HSE06+D3(BJ) run on monoclinic Ca₂CdIBr₅ (Cm, No. 8), uniaxial [010] strain of +2.4%, laterally clamped finished: lowest optical phonon at the zone centre (negative if imaginary) = 30.46 cm⁻¹